First-principles data

VAu4 intermetallic (space group I4/mmm, tetragonal), +1.5% (001) biaxial strain by HSE03 => density of states within about 0.2 eV of the Fermi level 0.478 states/eV per atom, energy relative to the unstrained cell 2.785 meV/atom, mean in-plane stress, positive in tension 1.634 GPa
HfFeIrIn intermetallic (space group F-43m, cubic) by TM => energy of formation -0.44 eV/atom